Simulation summary

* MgZnSe2 (space group I-42d): r2SCAN+rVV10 average electron effective mass 0.18 mₑ
* Mg3[BPO4(OH)3]2·6H2O (space group P-1): r2SCAN+rVV10 average electron effective mass 0.53 mₑ
* thorium tritelluride (space group P21/m, monoclinic): r2SCAN+rVV10 average electron effective mass 0.33 mₑ
* MnBi6Se10 (space group R-3m, rhombohedral): r2SCAN+rVV10 average electron effective mass 0.22 mₑ